DFT results

HSE06 run on monoclinic C11H16N2O4S (P2_1) finished: calculated E_g^dir = 3.66 eV, calculated E_g (with SOC) = 3.66 eV
HSE06 run on Ca9Fe2N8 (C2/m) finished: calculated E_g^dir = 0.37 eV
HSE06 run on monoclinic CaLa2VO6 (P2_1/c) finished: calculated E_g^dir = 2.81 eV
HSE06 run on monoclinic C13H15BrO3 (P2_1) finished: calculated E_g^dir = 4.43 eV, calculated E_g (with SOC) = 4.35 eV
r2SCAN run on monoclinic AuInS (P2_1/c) finished: calculated E_g^dir = 1.23 eV, calculated E_g (with SOC) = 1.14 eV
HSE06 run on monoclinic Ba2CaAl2As4 (C2/m) finished: calculated E_g^dir = 0.89 eV, calculated E_g (with SOC) = 0.84 eV
HSE06 run on monoclinic RbLiMgBr4 (P2_1/m) finished: calculated E_g^dir = 5.15 eV, calculated E_g (with SOC) = 5.08 eV
HSE06 run on orthorhombic Co2O3F (Cmce) finished: calculated E_g^dir = 1.39 eV
HSE06 run on monoclinic NaRhF4 (P2_1/c) finished: calculated E_g^dir = 3.17 eV, calculated E_g (with SOC) = 3.11 eV
HSE06 run on NaSr3Gd(PO4)3F (P-3) finished: calculated E_g^dir = 7.29 eV
GW (G0W0@r2SCAN) run on orthorhombic TlCl (Cmcm) finished: calculated E_g^dir = 4.08 eV, renormalisation factor Z at the valence-band maximum = 0.79, Z factor at the conduction band edge = 0.83, calculated E_g (with SOC) = 3.74 eV, calculated E_g^dir (with SOC) = 3.87 eV; vs observed: TlCl (CsCl structure, Pm-3m): smallest direct gap 3.41 eV (4.2 K, X6+ to X6-), band gap 3.25 eV (4.2 K, indirect, X6+ to R6-)
r2SCAN+rVV10 run on monoclinic Ge2SiF8 (C2/m) finished: calculated E_g^dir = 5.32 eV
HSE06 run on Mg2InNpO6 (R3) finished: calculated E_g^dir = 3.11 eV
HSE06 run on LiBi2TaS6 (R3) finished: calculated E_g^dir = 1.93 eV, calculated E_g (with SOC) = 1.50 eV, calculated E_g^dir (with SOC) = 1.54 eV
HSE06 run on tetragonal AgMgAsO4 (I-4) finished: calculated E_g^dir = 3.86 eV, calculated E_g (with SOC) = 3.45 eV
r2SCAN+U run on CsLi2UBr6 (C2/c) finished: calculated E_g^dir = 2.62 eV, calculated E_g (with SOC) = 2.39 eV